* Si interstitial defect near the interface between SiO₂ and the underlying Si₃N₄, 2.3 Å into the amorphous Si3N4 from interface 1, bonded to 2 N at charge +2, bonded to 1 N + 3 Si at charge -2, Fermi level at the VBM of amorphous Si3N4, against Si: DFT (r2SCAN) (remark: one site in one model; includes a wider rearrangement of the stack; not checked against measurements) ΔH_f (q = -1) 4.81 eV
* bare Mo(110), C atom (bonded to O and 2 C, and to Mo of the surface; C-O 1.42 Å, C-C 1.47 to 1.51 Å, C-surface Mo 2.36 Å; one of 2 alike) of intact adsorbed Ru(acac)3, coverage 0.65 per nm²: r2SCAN+rVV10 (remark: partly dissociated, with a bond stretched by over 18%; at best metastable, as a reacted form is lower) vertical position with respect to the top non-H surface atom prior to adsorption 2.1 Å
* amorphous indium-zinc oxide (1:5 In:Zn), O atom (neighbours Zn at 1.90 Å (which has 3 O), Zn at 1.94 Å (4 O), Zn at 1.98 Å (4 O), Zn at 2.03 Å (4 O); 3.02 Å from the defect) at an O vacancy (charge 0; the missing O was bonded to 1 In and 3 Zn; nearest metals In at 2.1 Å, Zn at 2.2 Å, Zn at 2.5 Å, Zn at 2.7 Å and Zn at 3.1 Å): r2SCAN with a full core hole (remark: such values missed their lab check; a learned potential made the glass; it may ionize in a larger cell) shift in the O K-edge absorption threshold with respect to the same atom without the defect -0.06 eV, centre-of-gravity shift of the O K-edge absorption spectrum with respect to the same atom in the defect-free cell 0.14 eV
* Ge(111) with one H on each top Ge atom, etch step (*Ge)2GeI2 + I2(g) → (*Ge)GeI3 + *GeI (I2 breaking the Ge-Ge back bond; once the site has reacted with 1 HI), 1.25 nm² cell: r2SCAN+rVV10 (remark: a ligand bridges two atoms, which the equation doesn't show; other bonds change too) zero-point vibrational energy correction to the reaction energy, separated reactants to product -0.01 eV